DFT results

Ni₂HfMg (space group Immm) by PET-OMat-S (machine-learned potential) => highest zone-center phonon frequency of the computed cell 294.1 cm-1
Al₃InP₂Sb₂ (space group Amm2) by DFT-HSE06 => highest zone-center phonon frequency of the computed cell 379.2 cm-1
BiCa₄Te₂Br (space group I4/mmm) by DFT-PBEsol => highest zone-center phonon frequency of the computed cell 182.7 cm-1
SnZrBa₂O₆ (space group Fm3̄m) by DFT-PBEsol => highest zone-center phonon frequency of the computed cell 771.0 cm-1
AlAgSeS (space group I2₁2₁2₁) by DFT-PBEsol => highest zone-center phonon frequency of the computed cell 419.7 cm-1, enthalpy of mixing ΔH_mix from the I4̄2d end members AgAlSe₂ and AgAlS₂ 4.929 meV per atom
GaIn₃S₂Se₄ (space group P1) by DFT-r2SCAN => highest zone-center phonon frequency of the computed cell 375.1 cm-1, enthalpy of mixing ΔH_mix from the Imm2 end members Ga₂SSe₂ and In₂SSe₂ 2.696 meV per atom
ThK₂I₂Br₄ (space group C2/m) by r2SCAN+D3(BJ) => highest zone-center phonon frequency of the computed cell 177.2 cm-1
Lu₂BrClI₄ (space group Pm) by r2SCAN+D3(BJ) => highest zone-center phonon frequency of the computed cell 220.5 cm-1, enthalpy of mixing ΔH_mix from the P21/m end members LuBrI₂ and LuClI₂ 3.474 meV per atom